Calculated properties

(100) monoclinic Sr2GaSbP surface (P21/m), 13.9 Å film by PBEsol -> surface energy per unit area 0.35 J/m²
(11-20) trigonal Co4NiCu surface (P3m1), 4.9 Å film by HSE06 (remark: doubtful: it includes the strain energy of another functional's geometry) -> surface energy per unit area 1.66 J/m²
MgIr2In (Fm-3m), (110) surface, 8.9 Å film by MACE-MPA-0 (machine-learned potential) -> surface energy per unit area 1.55 J/m²
TaW5Mo6 (Immm), (001) surface, 13.4 Å film by EAM (force field) -> surface energy per unit area 2.38 J/m²
ZnAs2 (P43212), (001) surface, 4.8 Å film by PBEsol+U (remark: doubtful: it includes the strain energy of another functional's geometry) -> surface energy per unit area 0.43 J/m²
(100) tetragonal Nb2WSi2 surface (P4/mbm), 9.8 Å film by WC (remark: doubtful: it includes the strain energy of another functional's geometry) -> surface energy per unit area 2.69 J/m²
(11-20) hexagonal BaPtTe surface (P63/mmc), 6.9 Å film by SevenNet-l3i5 (machine-learned potential) -> surface energy per unit area 0.52 J/m²
(100) monoclinic RuCoNi surface (C2/m), 15.7 Å film by SOGGA (remark: doubtful: it includes the strain energy of another functional's geometry) -> surface energy per unit area 2.80 J/m²